1. LaRh3Ge2 (space group P6/mmm, no. 191): r2SCAN+rVV10 calculated E_gap 0.00 eV
2. Ti2FeRu4RhB2 (space group P2/m, no. 10), (2 0 -1) surface plane: r²SCAN specific surface energy 2.73 J m⁻²
3. Sr2Nb5O9 (space group P4/mmm, no. 123): r²SCAN bulk modulus K 198 GPa
4. copper germanium selenide (Cu2GeSe3) (space group Cc, no. 9), (0 0 1) surface plane: r²SCAN Ead (intact CH4, r2SCAN) -0.08 eV
5. Zr2MnFe3 (space group P63/mmc, no. 194), (20-23) surface plane: r²SCAN specific surface energy 2.35 J m⁻²
6. Pb3GeSe4 (space group Pm-3m, no. 221): HSE calculated direct band gap 0.24 eV, bandgap calculated with spin–orbit coupling (SOC) 0.00 eV
7. Sc3Ir2In3 (space group P-62m, no. 189), (11-20) surface plane: r2SCAN+rVV10 specific surface energy 1.64 J m⁻²
8. Ni2PtCu (space group P4/mmm, no. 123): r²SCAN total magnetic moment per atom 0.42 μ_B/atom
9. YAuO2 (space group R-3m, no. 166): r²SCAN total magnetic moment per atom 0.00 μ_B/atom
10. double perovskite Ba2CoMoO6: r²SCAN calculated E_gap 0.75 eV
11. HfTa3N6 (space group P21/m, no. 11): r²SCAN formation energy per atom -1.38 eV/atom
12. Li4Ni3Sn(PO4)4 (space group Pm, no. 6): r2SCAN+U+rVV10 formation energy per atom -2.20 eV/atom
13. TaCo4Be3 (space group P4/mmm): r²SCAN total magnetic moment per atom 0.00 μ_B/atom
14. ordered MgTe0.75S0.25 (space group Pmm2, no. 25), (0 1 0) surface plane: the study of adsorption in HSE06 (starting from r2SCAN+rVV10's structures) HSE06 adsorption energy of CO -0.35 eV
15. RbInTe2 (space group I4/mcm), (211) surface: r2SCAN+rVV10 specific surface energy 0.35 J m⁻²
16. TiAl2Si (space group I4/mmm, no. 139), (1 1 2) surface plane: RPBE RPBE adsorption energy of H -0.04 eV, energy of adsorption of CH3 (GGA-RPBE) 0.83 eV, energy of adsorption of H minus that of CH3 using the Hammer–Hansen–Nørskov revised PBE (RPBE) functional -0.86 eV